Simulation summary

r²SCAN gives the (001) Ruddlesden–Popper SrNd₂Al₂O₇ surface a surface energy of 1.26 J/m².

r²SCAN gives the (113) Ti₃WMo₂B₄ surface [Amm2] a surface energy of 3.27 J/m².